Calculated properties

rev-vdW-DF2 predicts that *RuO3(OH) + *H → *RuO3 + *H2O on Ru(0001) (remark: a lower path, on which other bonds change too, may exist) has a length of the breaking Ru-O bond in the transition state of 2.29 Å, a r(O···H) of the newly forming bond in the transition structure of 1.38 Å, an absolute value of the transition-state imaginary frequency, frozen slab of 1215 cm^-1, a q_ads(TS), net Bader charge of -1.47 e and a ΔE_ZPE‡ for the forward reaction of -0.09 eV.